First-principles data

compound & symmetry & system & functional & remark & E$_{surf}$ [J m⁻²] & experimental value \\
\hline
trigonal InGa$_2$SbAs$_2$(11$\bar{2}$0) & #156 & 6.4 Å thick film & AM05 & doubtful: it includes the strain energy of another functional's geometry & 0.53 & - \\
manganosite (MnO) & - & (001) surface plane, 8.7 Å thick film & DFT (PBEsol) & not the ground state & 0.63 & - \\
A-type Sc$_2$O$_3$(0001) & - & 5.5 Å thick film & DFT (PBEsol) & - & 0.62 & - \\
GaSb(110) & - & 4.4 Å thick film & revPBE & doubtful: it includes the strain energy of another functional's geometry & 0.28 & - \\
tetragonal BiCuSeO(100) & #129 & 5.8 Å thick film & LDA+U & doubtful: it includes the strain energy of another functional's geometry & 0.96 & - \\
monoclinic ordered Hf$_{0.5}$Ti$_{0.5}$O$_2$(001) & #4 & 15.1 Å thick film & MS2 & doubtful: it includes the strain energy of another functional's geometry & 2.57 & - \\
Zr2NC & R-3m & (11-20) surface, 4.9 Å film & PW91 & - & 3.20 & - \\
rhombohedral Ga$_2$NP(11$\bar{2}$0) & #160 & 3.5 Å thick film & DFT (PBEsol) & - & 0.48 & - \\
Hg4ZnSeTe4 & R3m & (11-20) surface, 4.5 Å film & DFT-LDA & doubtful: it includes the strain energy of another functional's geometry & 0.23 & - \\
α-quartz GeO$_2$(0001) & - & 9.4 Å thick film & WC & - & 1.01 & - \\
monoclinic Sn$_6$Ge$_3$PbSi$_2$(100) & #5 & 6.6 Å thick film & PET-OMAD-S (machine-learned potential) & - & 0.75 & - \\
trigonal ordered W$_{0.5}$Mo$_{0.5}$N(10$\bar{1}$0) & #164 & 9.8 Å thick film & PBE+rVV10L & doubtful: it includes the strain energy of another functional's geometry & 2.39 & - \\
tetragonal TiMoN(110) & #109 & 4.4 Å thick film & DFT (PBE) & doubtful: it includes the strain energy of another functional's geometry & 2.68 & - \\
CrB-type MoB(001) & - & 9.2 Å thick film & DFT (r2SCAN) & - & 3.58 & - \\
ScInN2 & P3m1 & (11-20) surface, 7.1 Å film & MACE-MPA-0+D3(BJ) (machine-learned potential) & - & 1.66 & - \\
rock salt CdS(001) & - & 5.4 Å thick film & DFT (PBE) & doubtful: it includes the strain energy of another functional's geometry & 0.18 & - \\
orthorhombic W$_2$MoSi$_6$(001) & #21 & 6.6 Å thick film & DFT (PBE) & doubtful: it includes the strain energy of another functional's geometry & 2.06 & - \\
Ag & Fm-3m & (311) surface, 12.5 Å film & EAM (force field) & - & 0.76 & Ag (Fm-3m): mean surface energy 1.14 J/m² (crystal-vapor) \\
rhombohedral ordered In$_{0.6}$Al$_{0.4}$P$_{0.6}$As$_{0.4}$(11$\bar{2}$0) & #160 & 4.1 Å thick film & PET-MAD-S 1.6 (machine-learned potential) & - & 0.57 & - \\
trigonal CdZn$_2$S$_2$Se(11$\bar{2}$0) & #156 & 7.9 Å thick film & DFT (r2SCAN) & - & 0.34 & - \\
Pb2SeTe & C2/m & (100) surface, 21.7 Å film & DFT (PBEsol) & - & 0.40 & - \\
orthorhombic NiGe(010) & #62 & 7.0 Å thick film & DFT (r2SCAN) & doubtful: it includes the strain energy of another functional's geometry & 1.59 & - \\
monoclinic ordered CoGe$_{0.5}$Si$_{0.5}$(100) & #4 & 18.1 Å thick film & DFT-LDA & doubtful: it includes the strain energy of another functional's geometry & 1.93 & - \\
monoclinic Sn$_5$Sb(010) & #8 & 9.1 Å thick film & MACE-MPA-0 (machine-learned potential) & - & 0.35 & - \\